Computed values

compound; symmetry; system; theory; result
In1 O6 Y1 Zn3; R3m, no. 160; -; GGA-PBEsol; "C13 80.16 GPa; C33 185.2 GPa; C44 36.05 GPa; Poisson's ratio (Voigt–Reuss–Hill average) 0.357; longitudinal sound velocity v_l (polycrystalline) 5.565 km/s; polycrystalline transverse sound velocity 2.624 km/s"
Nb1 Ni1; Cmcm, no. 63; -; r²SCAN; "electronic density of states near the Fermi level (within about 0.2 eV) 1.033 states/eV per atom; average electron speed at the Fermi level 2.752 10⁵ m/s; free-carrier plasma energy averaged over all directions 4.335 eV; product of resistivity and electron mean free path, averaged over directions 8.275 10⁻¹⁶ Ω m²"
Ta2ZrN3; P63/mmc; -; r²SCAN; cell volume per atom 11.3 Å3/atom
Ti2CuAg3; P-6m2; +0.75% biaxial strain in the (11-20) plane; TM; calculated bandgap 0.00 eV